HSE06 ΔSCF on r2SCAN+rVV10 geometries gives a C atom (bonded to H and 2 N) of intact adsorbed imidazole on am-SiO$_{2}$ with a surface F concentration of 4.1 at./nm² (coverage 0.69 per nm²) (remark: its lab check passed, but had no case like this; one small patch, and a learned potential made the glass; the surface is metastable, as it has a lower form) a core-level C 1s binding energy (from the vacuum level of the adsorbate-free surface, calibrated to one measured line) of 293.48 eV.